Q: What does HISS give for Cl on O's site in amorphous Ga-Zn oxide (Ga:Zn = 1:1) (mean over sites) (remark: a learned potential made the glass; not checked against measurements)?
A: The Fermi level, counted upwards from the conduction band minimum, at which the ion takes two electrons and parts into a neutral O vacancy and a distant ion (charge +1) is -0.26 eV.

Task: estimate the HSE06-D3(BJ)//r2SCAN+rVV10 result for the ligand transfer F* + SnCl4 → Cl* + SnFCl3, which hands Cl to a top Al atom (originally bonded to 6 F) on α-AlF$_3$(01$\bar{1}$2) at its sixfold-coordinated site (1.92 nm² cell) (remark: r2SCAN+rVV10 missed its lab check on barriers; a higher saddle may lie on the way; a lower path may exist; the saddle may be that of another motion).
Answer: activation barrier (from the adsorbed state) 1.24 eV, transition-state energy (relative to the separated reactants) -0.05 eV, reverse barrier (from the adsorbed products) 1.18 eV and overall barrier (largest rise from any state to a later one, desorption included) 1.97 eV

Q: What does G0W0@ωB97X-D3(BJ)//ωB97X-D3(BJ) give for gaseous As4 (name: tetraarsenic) (remark: not checked against measurements)?
A: The binding energy of occupied level 5 (counted from the highest, with levels of like energy grouped) is 23.2 eV.

Q: What does optB88-vdW//rev-vdW-DF2 give for SiI$_2$OCH(CH$_3$)$_2$* on TiSi$_2$(131) (C54 phase, Si/Ti termination, cell with a < b < c) (remark: the same calculation in rev-vdW-DF2 missed its lab check; some starts fell apart, so it may be short-lived)?
A: The formation energy (against CH4(g), H2O(g), SiH4(g), HI(g) and H2(g)) is -3.07 eV.

Q: What does r2SCAN on r2SCAN+rVV10 geometries give for a C atom (in C2H6N; bonded to 3 H and N; one of 2 alike) of the adsorbed product of the step Zr(NMe2)4 → Zr(NMe2)3* + NMe2* on bare TiN(100) surface (coverage 0.86 per nm²) (remark: the program warned about the relaxation's electronic state; the product may have lower forms; the hole is probably overscreened in this small cell)?
A: The Bader charge of C (with the core hole, counting its charge) is -0.75 e and the adsorbate's gain of Bader electrons with the core hole (which overstates the charge transfer) is 0.60.

Q: What does transition-state theory on HSE06-D3(BJ)//r2SCAN+rVV10 with a ωB97M-V cluster correction give for the etch step (*Ge)2(*GeH)Ge• + NF3(g) → (*Ge)2(*GeH)GeF + NF2(g) (the dangling bond taking F from NF3) on Ge(100)(2×1) with two H atoms per dimer (one on each Ge) (1.28 nm² cell) (remark: r2SCAN+rVV10 missed its lab check on barriers; semilocal DFT tends to lower or remove radicals' barriers)?
A: The log10 of the rate of crossing the barrier in s⁻¹ (from the gas at 1 Torr, per free site, 25 °C) is -2.8, the log10 of the rate of crossing the barrier in s⁻¹ (from the gas at 1 Torr, per free site, 250 °C) is -0.2, the log10 of the rate of crossing the barrier in s⁻¹ (from the gas at 1 Torr, per free site, 600 °C) is 1.4 and the log10 of the rate constant of crossing the barrier in s⁻¹ (from the adsorbed state, 25 °C) is 5.7.

Q: What does PBEsol (partly with r2SCAN force constants) + T-matrix and Boltzmann transport give for the $\mathrm{H_{i}}$ defect in GaSb-I (charge +1, no free-carrier scattering, 1e20 defects/cm³) (remark: the same calculation in r2SCAN missed its lab check on dopants that give free carriers; the defect's scattering is probably a little low; the host's gap nearly or wholly closes in this functional; rough, as an atom is too loosely held to be harmonic)?
A: The lattice thermal conductivity at 300 K (with only the defect's force-constant change, as if it had no mass) is 17.8 W/(m K).

Task: estimate the r2SCAN result for interstitial Fe ($\mathrm{Fe_{i}}$) diffusion in tetragonal Ta$_4$N$_5$ (I4/m).
Answer: Bader charge of Fe (in the lowest state) 1.10 e, magnetic moment of Fe (in the lowest state) 3.10 μB, relaxation volume (in the lowest state) 4.3 Å³ and shortest Fe-N distance (in the lowest state) 2.19 Å

Q: What does r2SCAN with semicore states give for an In atom (bonded to 5 O at 2.09 to 2.17 Å) in amorphous phase of In-Ga-Zn-O with 10:1:1 cation stoichiometry (defect-free, quenched sample 6) (remark: such values missed their lab check, which had only other elements; a learned potential made the glass)?
A: The quadrupole coupling C_Q of ¹¹⁵In is -174 MHz.

Task: estimate the transition-state theory on rev-vdW-DF2//r2SCAN+rVV10 result for the reaction N2H4 → NH2* + NH2* (dissociative adsorption) on bare Au(111) surface (1.16 nm² cell) (remark: r2SCAN+rVV10 missed its lab check on barriers).
Answer: log10 of the rate constant of crossing the barrier in s⁻¹ (from the adsorbed state, 300 °C) 1.3 and log10 of the rate constant of crossing the barrier in s⁻¹ (from the adsorbed state, 400 °C) 3.0

Q: What does r2SCAN ΔSCF on r2SCAN+rVV10 geometries give for a C atom (bonded to 2 H, C and Zn) of intact adsorbed ZnEt2 on pristine W(110) (coverage 0.88 per nm²) (remark: its lab check passed, but had no case like this; at best metastable, as a reacted form is lower)?
A: The core-level C 1s binding energy (from the Fermi level, calibrated to one measured line) is 282.99 eV.

Task: estimate the rev-vdW-DF2//r2SCAN+rVV10 result for the removal of one surface atom as SiF2(g) on F adsorbed on clean Si(100)-p(2×2) with tilted dimers, 13.5 atoms/nm² (1.18 nm² cell) (remark: not checked against measurements; a rebuilt layer, which a real surface needn't reach; an upper bound).
Answer: removal energy (at the easiest site found, with any ligands taken from the surface) 1.81 eV

Task: estimate the HSE06 result for a normal Si-Si linkage near the interface of Si-lattice-matched strained Si$_{0.75}$Ge$_{0.25}$(001) with SiO$_2$ (1.6 Å into the Si0.75Ge0.25 from interface 1, at a site bonded to 1 O + 3 Si) (remark: one site in one model).
Answer: shortest distance across the site, Si-Si (charge state 0) 2.33 Å

Q: What does LAK on r2SCAN geometries give for an O atom (bonded to 2 Ga and 1 Zn; 2.96 Å from the defect) at interstitial H (charge -1; as a hydroxyl; nearest metals Ga at 2.4 Å, Ga at 2.4 Å, Ga at 2.7 Å, Zn at 2.8 Å and Ga at 3.1 Å) in a-Ga-Zn-O (cation ratio Ga:Zn = 2:1) (remark: such values missed their lab check; a learned potential made the glass; metals trap two of the electrons; includes a lasting rearrangement of the glass)?
A: The quadrupole coupling C_Q of ¹⁷O is 5.32 MHz.

Q: What does LAK on r2SCAN geometries give for AlN (P63mc) with Ge on 1.39% of the Al sites (6.7×10²⁰ cm⁻³) (periodic array of neutral dopants, at the undoped r2SCAN lattice, no spin-orbit coupling) (remark: not checked against measurements)?
A: The calculated mean energy of the minority-spin impurity band in the gap (above the valence band edge) is 5.14 eV, the calculated bottom of the minority-spin impurity band in the gap (above the valence band edge) is 4.93 eV, the calculated top of the minority-spin impurity band in the gap (above the valence band edge) is 5.21 eV, the filling of the minority-spin impurity band in the gap is 0.0 %, the share on Ge of the minority-spin impurity band in the gap is 34 % and the share on Ge's neighbors of the minority-spin impurity band in the gap is 45 %.

Q: What does transition-state theory on PBEsol with r2SCAN+rVV10's prefactor give for an isolated Sn adatom at the A step of stepped Ir(111) (square microfacet) (remark: the same calculation in r2SCAN+rVV10 missed its lab check on barriers)?
A: The rate per path of hopping on the terrace (25 °C) is 5e+09 s⁻¹, the rate per path of hopping on the terrace (100 °C) is 1.6e+10 s⁻¹ and the rate per path of hopping on the terrace (250 °C) is 5.8e+10 s⁻¹.

Q: What does LC-ωPBE-D3(BJ)/SMD//B3LYP-D4 give for the Ge(GeH$_3$)$_3$-GeH$_3$ germanium cluster model with its Ge-Ge bond oxidized by H$_2$O$_2$ and HF in aqueous solution (3 further explicit waters, etchant at 1 mol/L, its parts already together, one-step oxidation) (remark: this method missed its lab check; B3LYP-D4 and ωB97M-V disagree, so the saddle may be misplaced; ωB97M-V's barriers for Ge and SiGe are far above those from measured etch rates)?
A: The Gibbs energy barrier at 25 °C (largest rise from the reactants or any minimum reached first) is 192.1 kJ/mol and the log10 of the Eyring rate per bond in s⁻¹ (25 °C, 1 mol/L of preassociated etchant) is -20.9.

Q: What does optB88-vdW//rev-vdW-DF2 give for CH$_2$C(CH)O* → CHC(CH)O* + H* on Al/Ru-terminated RuAl(110) (remark: the same calculation in rev-vdW-DF2 missed its lab check)?
A: The activation barrier from the adsorbed reactant is 1.15 eV.

Task: estimate the r2SCAN+rVV10 on rev-vdW-DF2 geometries result for an ordered monolayer of the phosphonic acid C8H19O3P (R-PO(OH)2 → RPO3H* + H*, R = octyl, H* on a surface anion) on clean rutile SnO$_2$(110) (remark: not checked against measurements; sensitive to the slab's thickness; a small difference, which magnifies errors; at one density or more, not every molecule is bonded to the surface; at one density or more, a proton has passed between the heads, so the equation gives their average form).
Answer: reaction energy per added molecule (on going from 3.11 to 4.66 per nm², negative if favourable) -1.8 eV

Q: What does binary-encounter-Bethe (BEB) theory on G0W0 levels//ωB97X-D3(BJ) give for gaseous AsH(NMe2) (name: (dimethylamido)hydridoarsenic) (remark: not checked against measurements)?
A: The total electron-impact ionization cross section at 50 eV is 12.8 Å², the total electron-impact ionization cross section at 70 eV is 13.2 Å², the total electron-impact ionization cross section at 100 eV is 12.6 Å², the total electron-impact ionization cross section at 200 eV is 9.68 Å², the total electron-impact ionization cross section at 500 eV is 5.54 Å² and the total electron-impact ionization cross section at 1000 eV is 3.32 Å².

Q: What does ωB97M-V//ωB97X-D3(BJ) give for the gas-phase oxidative addition Rh(C2H4)Cp + Cl2 → Rh(C2H4)CpCl2 (remark: this method missed its lab check on transition metals' reaction enthalpies)?
A: The reaction enthalpy at 298 K is -309.8 kJ/mol, the Gibbs energy of reaction at 100 °C and 1 bar is -253.1 kJ/mol, the Gibbs energy of reaction at 200 °C and 1 bar is -237.8 kJ/mol, the Gibbs energy of reaction at 300 °C and 1 bar is -222.7 kJ/mol and the Gibbs energy of reaction at 400 °C and 1 bar is -207.6 kJ/mol.

Q: What does PBE0-D4//rev-vdW-DF2 give for solid Zr(C16H29Si)(C7H7) (C16H29Si has SMILES Cc1c(C(C)C)c(C(C)C)c(C)[c-]1[Si](C)(C)C, C7H7 has SMILES C1=CC=C[CH-]C=C1) (molecular crystal, space group Cmce, 4 formula units per primitive cell) (remark: the same calculation in rev-vdW-DF2 missed its lab check on differences between like compounds)?
A: The static sublimation energy (no vibrations) is 112.8 kJ/mol, the sublimation enthalpy at 298 K (estimated as the static energy minus 2RT) is 107.9 kJ/mol and the D4 dispersion part of the static sublimation energy is 135.8 kJ/mol.

Q: What does r2SCAN+rVV10//rev-vdW-DF2 give for solid Mg2(C9H20NSi)4 (C9H20NSi has SMILES C[Si](C)(C)[N-]C1CCCCC1) (molecular crystal, space group P-1, 1 formula unit per primitive cell) (remark: the same calculation in rev-vdW-DF2 missed its lab check on differences between like compounds; melting and decomposition are ignored; a very soft mode may overstate the entropy and pressure)?
A: The log10 of the vapor pressure in Pa (25 °C) is -14.7, the log10 of the vapor pressure in Pa (225 °C) is -0.2, the log10 of the vapor pressure in Pa (275 °C) is 1.8, the log10 of the vapor pressure in Pa (325 °C) is 3.4 and the sublimation temperature at a vapor pressure of 1 Torr is 558 K.

Q: What does harmonic transition-state theory on RPBE//rev-vdW-DF2 give for the reaction Sc(CH3)Cp2* + H* → ScCp2* + CH4* on Al/Sc-terminated Al3Sc(111) (remark: an adsorbate's ring lies on the surface, and has nearly left its metal; the barrier may be far too high, as the path may not begin at the reactant's lowest pose)?
A: The log10 of the forward rate constant in s⁻¹ (200 °C, per site at unit coverages) is 4.8, the log10 of the forward rate constant in s⁻¹ (300 °C, per site at unit coverages) is 6.5 and the log10 of the forward rate constant in s⁻¹ (400 °C, per site at unit coverages) is 7.6.